Calculated properties

[SevenNet-l3i5 (machine-learned potential)] AsAlN2 (P3m1) (remark: doubtful: it relaxed to a cell whose proportions differ from the given one's by over 8%): E_form = -0.37 eV per atom